DFT results

| compound | space group | method | volume [Å3/atom] |
|---|---|---|---|
| tetragonal TaMo4Sn4 | I4/m | r²SCAN | 19 |
| rhombohedral MnFe2TiO6 | R3 | r2SCAN+U | 10 |
| orthorhombic AlIrS3 | Pna21 | r2SCAN+rVV10 | 16 |
| monoclinic ordered Li3Sb0.4As0.6 | C2/m | r2SCANh | 16 |
| orthorhombic CsNa2BSe3 | Pmmn | r2SCAN+rVV10 | 28 |
| rhombohedral TiMo2Mn4Al | R-3m | r²SCAN | 13 |
| SiI2 | P-1 | rev-vdW-DF2 | 37 |
| rhombohedral Ta9Te4 | R-3m | r2SCAN+rVV10 | 23 |
| tetragonal Mn4Ni3Pt | I4/mmm | r²SCAN | 13 |
| tetragonal PaRh2In | I4/mmm | r²SCAN | 19 |
| monoclinic Mn2CoAs2 | P21/m | r²SCAN | 16 |
| rhombohedral Cu2MgO4 | R-3m | r2SCAN+rVV10 | 10 |
| Gd2MnO5 | C2/m | GGA-PBE | 13 |
| Heusler Ru2TiSn | Fm-3m | r²SCAN | 15 |
| triclinic Ni(OH)3 | P1 | r2SCAN+U+rVV10 | 7 |
| cubic Sc2OsCd | Fm-3m | r²SCAN | 19 |